Simulation summary

[transition-state theory on r2SCAN+rVV10 (no better than guessing on published processes)] pair of bare Ru(0001) and, as its reference, amorphous SiO2 with 4.1 OH/nm², initial uptake of tricarbonyl(trimethylenemethane)ruthenium after the inhibitor 1,3-dimethylimidazol-2-ylidene (100 Pa; a layer with a one-molecule gap in each cell wherever it stays, which leaves SiO2 with none), p_precursor = 10 Pa (remark: this method missed its lab check on sticking probabilities; first steps on ideal surfaces, not a film's selectivity; one patch of a glass that a learned potential made; the reference surface relaxed to a lower form; the slab has a lower form; this approach missed its lab check on selectivity; uptake on Ru(0001) is rough; uptake on SiO2 may be too high): log10 of the uptake rate on Ru(0001) over that on SiO2 (150 °C) = 2.8